{"formula": "wurtzite GaN", "sg": "P63mc", "case": "B on Ga's site, charge +1, spin 1/2, about C3v symmetry, nucleus: B with 3 N at 1.53 Å, part of the defect, 2.75 Å from the atom with the most spin", "xc": "PBEsol on HSE06 geometries", "isotropic ¹¹B hyperfine coupling constant [MHz]": 0.78, "¹¹B anisotropic hyperfine constant b (A∥ = a + 2b) [MHz]": 0.40, "nuclear quadrupole coupling constant of ¹¹B [MHz]": 3.37, "spin-up minus spin-down electron count in the atom's Voronoi cell [electrons]": -0.001}
{"formula": "BN", "sg": "F-43m", "case": "interstitial B, charge 0, spin 1/2, about C2v symmetry, nucleus: B with 4 N at 1.52 to 1.57 Å, 3.55 Å from the atom with the most spin, mean of 4 alike", "xc": "PBEsol on HSE06 geometries", "isotropic ¹¹B hyperfine coupling constant [MHz]": 4.84, "¹¹B anisotropic hyperfine constant b (A∥ = a + 2b) [MHz]": 0.83, "nuclear quadrupole coupling constant of ¹¹B [MHz]": 0.25, "spin-up minus spin-down electron count in the atom's Voronoi cell [electrons]": 0.005}
{"formula": "monoclinic HfO2", "case": "B in an interstitial position, charge 0, spin 1/2, about C1 symmetry, nucleus: B with 2 O at 1.48 to 1.50 Å and 3 Hf at 2.36 to 2.74 Å, part of the defect and with the most spin", "xc": "HSE06", "remark": "this charge is never the stable one; in a test radical the isotropic part was over 25% off the all-electron value", "isotropic ¹¹B hyperfine coupling constant [MHz]": 92.4, "¹¹B anisotropic hyperfine constant b (A∥ = a + 2b) [MHz]": 26.9}
{"formula": "quartz (SiO2)", "sg": "P3221, no. 154", "case": "B on the Si site complexed with C on the O site, charge -1, spin 1, about C1 symmetry, nucleus: B with 3 O at 1.47 Å and 1 C at 1.59 Å, part of the defect, 1.59 Å from the atom with the most spin", "xc": "PBEsol on HSE06 geometries", "isotropic ¹¹B hyperfine coupling constant [MHz]": -15.7, "¹¹B anisotropic hyperfine constant b (A∥ = a + 2b) [MHz]": 2.17, "nuclear quadrupole coupling constant of ¹¹B [MHz]": -1.06, "spin-up minus spin-down electron count in the atom's Voronoi cell [electrons]": 0.011}
{"formula": "β-Si3N4", "sg": "P63/m", "case": "B on Si's site next to B on Si's site, charge -1, spin 1/2, about Cs symmetry, nucleus: B with 4 N at 1.56 to 1.73 Å, part of the defect, 1.73 Å from the atom with the most spin", "xc": "HSE06", "remark": "in a test radical the isotropic part was over 25% off the all-electron value", "isotropic ¹¹B hyperfine coupling constant [MHz]": -16.8, "¹¹B anisotropic hyperfine constant b (A∥ = a + 2b) [MHz]": 1.84}
{"formula": "diamond cubic Si", "sg": "Fd-3m", "case": "Au on Si's site next to B on Si's site, charge +1, spin 1/2, about C3v symmetry, nucleus: B with 3 Si at 2.06 Å and 1 Au at 2.23 Å, part of the defect and with the most spin", "xc": "PBEsol on HSE06 geometries", "remark": "sensitive to the k-mesh", "isotropic ¹¹B hyperfine coupling constant [MHz]": 13.9, "¹¹B anisotropic hyperfine constant b (A∥ = a + 2b) [MHz]": 11.6, "nuclear quadrupole coupling constant of ¹¹B [MHz]": 0.44, "spin-up minus spin-down electron count in the atom's Voronoi cell [electrons]": 0.195}
{"formula": "4H-SiC", "sg": "P63mc", "case": "B on Si's site next to O on C's site, 4H polytype, charge 0, spin 1/2, on the hexagonal site of C and the quasi-cubic site of Si, about Cs symmetry, nucleus: B with 3 C at 1.65 Å, part of the defect and with the most spin", "xc": "DD-PBE0 on HSE06 geometries", "isotropic ¹¹B hyperfine coupling constant [MHz]": 31.3, "¹¹B anisotropic hyperfine constant b (A∥ = a + 2b) [MHz]": 16.6, "nuclear quadrupole coupling constant of ¹¹B [MHz]": 2.51, "spin-up minus spin-down electron count in the atom's Voronoi cell [electrons]": 0.252}
{"formula": "wurtzite AlN", "case": "B on the Al site complexed with a vacancy on the Al sublattice, charge -2, spin 1/2, about C1 symmetry, nucleus: B with 4 N at 1.59 to 1.68 Å, part of the defect, 1.59 Å from the atom with the most spin", "xc": "DD-PBE0 on HSE06 geometries", "isotropic ¹¹B hyperfine coupling constant [MHz]": -23.1, "¹¹B anisotropic hyperfine constant b (A∥ = a + 2b) [MHz]": 2.77, "nuclear quadrupole coupling constant of ¹¹B [MHz]": 0.39, "spin-up minus spin-down electron count in the atom's Voronoi cell [electrons]": -0.012}